DFT results

crystal	space group	case	functional	remark	result
orthorhombic NiPt	Pmc21	Mn incorporated on the Ni sublattice (Mn_Ni) (next to 6 Ni and 6 Pt), 1 out of 12	PBEsol	-	electronic density of states near the Fermi level (within about 0.4 eV) 1.450 states/eV per atom; spin polarisation in the vicinity of the Fermi level -27.50 %; net spin magnetization integrated over the cell 12.22 Bohr magnetons; maximum spin magnetic moment on a single atom 3.204 Bohr magnetons
monoclinic Cu3Sc2InO6	C2/m	-	PBEsol	-	shear sound speed (polycrystalline) 2.784 km s⁻¹; Debye characteristic temperature from elastic data 398.1 K
tetragonal CoNi2CuAl4	P4mm	neutral Cu monovacancy (V_Cu), 32-atom supercell	LDA	-	electronic density of states near the Fermi level (within about 0.4 eV) 0.423 states/eV per atom; spin polarisation in the vicinity of the Fermi level 2.42 %; maximum spin magnetic moment on a single atom 0.333 Bohr magnetons
CsRbSrSn2S4	Cm	-	r2SCAN	-	reciprocal of the direction-averaged inverse hole effective mass 0.636 m_0; mixing enthalpy with respect to C2/m Cs2SrSn2S4 and C2/m Rb2SrSn2S4 2.233 meV atom⁻¹
monoclinic Nb4AsP3	Pc	neutral P monovacancy (V_P) (site 2 of 3), relative to the pure elements, supercell of 32 atoms	HSE06	doubtful: it includes the strain energy of another functional's geometry	E_f 4.88 eV
tetragonal WPd5Cu4 (110)	P4/mmm	film thickness 7.9 Å	optB88-vdW	-	work function φ 5.07 eV
tetragonal MgCdHg2S4	I-42m	-	r²SCAN0	-	theoretical energy band gap 2.59 eV
SrS2O6	-	Cl incorporated on the S sublattice (Cl_S) in a sheet, 25% Cl doping	LDA	-	net spin magnetization integrated over the cell 1 Bohr magnetons; maximum spin magnetic moment on a single atom 0.143 Bohr magnetons